First-principles data

Crystal & Space group & Case & Theory & Remark & Substitution energy [eV] \\
\hline
hexagonal YAl3C3 & P63/mmc & Pb_{Al} (3-fold site), on 1 of 18 sublattice sites & DFT (LDA) & doubtful: it includes the strain energy of another functional's geometry & 4.48 \\
Cd3Hg2Te5 & Cm & Sb substituting for Te (site 2 of 5), 1 in 15 & DFT-PBEsol & doubtful & 1.23 \\
monoclinic In3Al4P6As & Cm & Ge_{Al} (site 3 of 4), on 1 of 12 sublattice sites & DFT-r2SCAN & doubtful & 2.22 \\
tetragonal Mg2TiIr5B2 & P4/mbm & Ag_{Ir} (4-fold site), on 1 of 20 sublattice sites & r2SCAN+SOC & doubtful: it includes the strain energy of another functional's geometry & 2.33 \\
trigonal Nb2C & P-3m1 & Na_{Nb}, on 1 of 18 sublattice sites & r2SCAN+SOC & doubtful: it includes the strain energy of another functional's geometry & 3.90 \\
orthorhombic K2ZnGe2O6 & C2221 & Al_{Zn}, on 1 of 4 sublattice sites & DFT-r2SCAN & doubtful & -2.05 \\
triclinic ordered Ga0.6Al0.4P0.2As0.8 & P1 & Ge_{As} (site 4 of 4), on 1 of 12 sublattice sites & DFT-HSE06 & doubtful: it includes the strain energy of another functional's geometry & 1.89 \\
rhombohedral ZnAlPS & R3m & Ga_{Zn}, on 1 of 16 sublattice sites & DFT-PBEsol & doubtful & 1.41 \\